Calculated properties

Formula & Symmetry & Method & Result \\
\hline
Mo2HfTaC2N2 & C2/m, monoclinic & r2SCAN & average distance between Mo and its 6 nearest neighbours 2.221 Å \\
niobium molybdenum arsenide NbMo3As6 & Cm, monoclinic & r2SCAN & average distance between Mo and its 6 nearest neighbours 2.566 Å; average distance between Nb and its 6 nearest neighbours 2.622 Å \\